Computed values

- CNNbTa [Pmm2]: DFT (PBEsol) transverse speed of sound in a polycrystal 4.149 km/s, elastic Debye temperature 617.3 K